crystal  symmetry  case  functional  result
TaSi2C2Sn  Imm2  -  PBEsol  lattice constant a 3.003 Å; lattice constant b 3.050 Å; lattice constant c 18.99 Å
ordered SnS₁.₂₅Se₀.₇₅  P1  neutral Se on the S site (site 1 of 5), 24-atom host supercell  PBE+D3(BJ)  mean outward shift of the defect site's first shell of neighbours 0.019 Å; largest shift of a host atom 0.025 Å